{"compound": "Mo3O8(NO3)2", "space_group": "Imm2", "method": "rev-vdW-DF2", "calculated band-gap energy [eV]": 2.05}
{"compound": "TiTa2Nb2Ni14Te", "space_group": "No. 115", "method": "DFT-r2SCAN", "average volume per atom [Å3/atom]": 13.2}
{"compound": "FeNiBeSi", "space_group": "No. 216", "method": "DFT-r2SCAN", "magnetic moment per atom [μB per atom]": 0.00}
{"compound": "La3MgO", "space_group": "No. 221", "system": "(110)-oriented surface", "method": "r²SCAN+rVV10", "γ_surf [J m⁻²]": 1.24}
{"compound": "VNiPt2", "space_group": "No. 123", "method": "DFT-r2SCAN", "average volume per atom [Å3/atom]": 13.6}
{"compound": "La6SnGe2S14", "space_group": "No. 143", "system": "H_i defect", "method": "the study of a defect (r²SCAN, against HSE06's band edges)", "E_f(defect) at EF = (EV + EC)/2 for the most favorable chemical potentials [eV]": 1.17}
{"compound": "CrRh2", "space_group": "No. 194", "method": "DFT-r2SCAN", "magnetic moment per atom [μB per atom]": 0.00}
{"compound": "ThPd5Cd2", "space_group": "No. 139", "method": "RPBE", "remark": "on (001)", "RPBE potential of zero charge U_PZC [V]": -0.97, "Cdl (RPBE) [μF/cm²]": 23.5}
{"compound": "KNO3", "space_group": "No. 167", "experimental value": "KNO3 (Pnma): formation enthalpy = -493 kJ/mol (298 K)", "method": "r²SCAN+rVV10", "heat of formation [eV per atom]": -1.07}
{"compound": "LuPtAs", "space_group": "No. 187", "system": "(11-22)-oriented surface", "method": "DFT-r2SCAN", "vacuum work function [eV]": 4.19}
{"compound": "Ga24NbB7N32", "space_group": "No. 1", "method": "DFT-HSE06", "magnetic moment per atom [μB per atom]": 0.00}
{"compound": "YAcSe3", "space_group": "Cmcm", "method": "r²SCAN+rVV10", "theoretical density [g/cm³]": 6.41, "decomposition energy (negative if stable) [meV/atom]": -7, "cohesive energy [eV per atom]": 5.57}